DFT results

| crystal | symmetry | case | theory | remark | result |
|---|---|---|---|---|---|
| otherwise H-saturated 4H-SiC(11-20) | - | reaction NH2* → NH2(g) (desorption of a radical) at a surface Si atom, a neighbouring C bears H, 1.07 nm² cell | r²SCAN+rVV10 | - | length of the Si-N bond before it breaks 1.73 Å |
| Pca2_1 HfO<sub>2</sub> (100) slab in vacuum (6 cation layers) | - | polar axis c, 1×2 cell, bare, doped with 1 La for Hf and 1 interstitial H per 51 Å² cell, dopants in the outermost cation layer | one-shot HSE06 on r²SCAN+rVV10 orbitals and geometries | not checked against measurements; the doped film is only metastable | dopant solution energy (H<sub>2</sub>O and hexagonal La<sub>2</sub>O<sub>3</sub> consumed, monoclinic HfO<sub>2</sub> formed) -2.015 eV per La |
| perovskite SrTiO3 | - | (001) film clamped to the lattice of SrVO3, space group I4cm | r²SCAN+rVV10 | not checked against measurements | deformation energy vs. the unstressed lattice 41.3 meV per formula unit; ½(σ<sub>11</sub> + σ<sub>22</sub>) in the film plane (positive when tensile) -6.0 GPa; biaxial misfit strain (+ tensile, − compressive) -2.03 % |
| tetragonal BaMgSi | P4/nmm, no. 129 | r2SCAN structure | LAK + Boltzmann transport with a constant mean free path | the same calculation in r2SCAN missed its lab check; its Fermi surface is small, so slight doping could change this greatly; the mean Hall coefficient's sign depends on the scattering that is assumed; so anisotropic that a polycrystal's value can lie far from the mean | ordinary Hall effect (OHE) coefficient in a weak a-axis magnetic field at 295 K (negative for electrons) 6.52 ×10⁻¹⁰ m³/C; ordinary weak-field Hall coefficient at 295 K with the field along the c axis (negative for electron-like carriers) 19.8 ×10⁻¹⁰ m³/C; orientationally averaged weak-field ordinary Hall coefficient at 295 K 10.9 ×10⁻¹⁰ m³/C |